DFT results

crystal  space group  system  experiment  theory  result
LiFeGeO4  Imma  -  -  hybrid DFT (HSE06)  calculated least direct gap 3.50 eV; density 4.67 g/cm³; energy above competing phases 23 meV/atom
Sr2TcO4  I4/mmm  -  -  PBEsol+DMFT at 600 K, paramagnetic  instantaneous local moment by DMFT 2.78 μB; lasting local moment by DMFT 2.53 μB; paramagnet's gap by DMFT 0.8 eV
LiVTe$_{2}$  C2/m  double counting: fixed, bands: r2scan, kelvin: 600  -  r2SCAN+DMFT at 600 K with a fixed double counting  magnetic ions' share of the states at the poorer edge of the gap by DMFT, taken as 0 if there is no gap or a wide band sets it 0.00 %
Cs3Ca2Cl7  I4/mmm  -  -  DFT (r2SCAN)  shear modulus 11 GPa; Young's modulus 27 GPa
PH$_{4}$Br  P4/nmm  -  -  hybrid DFT (HSE06)  calculated least direct gap 5.42 eV
NaAsS2  P21/c  -  density = 2.86 g/cm³ (monoclinic, directly measured density)  derived from the RPA on the volume (on PBEsol's orbitals)  density by the RPA 2.92 g/cm³
Cu3ScO6  Cmmm  -  -  hybrid DFT (HSE06)  volume 10.1 Å³/atom
Sb$_{2}$O$_{5}$  C2/c  -  formation enthalpy = -971.9 kJ/mol (298 K), cohesive energy = 4.2 eV per atom  the RPA on formation and cohesion (on r2SCAN's orbitals)  formation energy by the RPA -1.42 eV per atom; cohesive energy by the RPA 3.96 eV per atom